| Compound | Space group | Functional | Electric field gradient V$_{zz}$ at Cu [×10²¹ V/m²] | Cu quadrupolar asymmetry parameter η$_{Q}$ | Cu quadrupolar coupling constant C$_{Q}$ (absolute value) [MHz] | Highest ν$_{NQR}$(Cu) [MHz] |
|---|---|---|---|---|---|---|
| tetragonal SmCuGa3 | I4mm | r²SCAN | -0.59 | 0.00 | 3.12 | 1.56 |